With HSE06, we obtain for MgGaGeN3 (space group Cc) a volume of 12 Å³/atom.